Calculated properties

[r²SCAN+rVV10] amorphous SiO2 surface with 4.1 OH groups per nm², band of the antisymmetric deformation of CH3 bonded to C (mixed with the scissor of CH2 bonded to two C; 2 modes per cell) at the reacting site before the step O-H* + O-Si(nPr)Cl2* → (O)2Si(nPr)Cl* + HCl (earlier: Si(nPr)Cl3 binds at O-H and loses Cl as HCl), lateral cell size 1.5 nm² (remark: one small patch, and a learned potential made the glass): contribution of the assigned motion to the band = 74 %
[r²SCAN+rVV10] amorphous InGaZnO4 surface with 6.9 OH groups per nm², band of the rock of CH3 bonded to Al (the higher in wavenumber of 2 such; 2 modes per cell) at the reacting site after the step O-H* + AlMe3 → O-AlMe2* + CH4, lateral cell size 1.2 nm² (remark: one small patch, and a learned potential made the glass; the product may have lower forms): contribution of the assigned motion to the band = 65 %
[r²SCAN+rVV10] clean (0001) surface of ruthenium, band of the in-plane vibration of H bonded to three Ru (mixed with the up-and-down vibration of H bonded to three Ru; the higher in wavenumber of 2 such; one mode per cell) at the reacting site after the step C5H5* → C5H4* + H* (earlier: Cp is adsorbed alone), lateral cell size 1.0 nm² (remark: the product may have lower forms): contribution of the assigned motion to the band = 79 %